Calculated properties

amorphous InGaZnO<sub>4</sub> generated with a cooling rate of 270 K/ps, Ga atom (bonded to 4 O; 3.62 Å from the defect) at an O vacancy holding two H (charge 0; as two H on metals; the missing O was bonded to 2 In and 1 Ga; nearest metals Ga at 1.8 Å, In at 2.3 Å, Zn at 2.8 Å, In at 2.9 Å and Zn at 3.5 Å) by DFT-r2SCAN (remark: such values missed their lab check; a learned potential made the glass; includes a lasting rearrangement of the glass; the sign means little, as η is near 1) -> ⁷¹Ga quadrupolar coupling constant C_Q 8.5 MHz, quadrupole asymmetry parameter η 0.91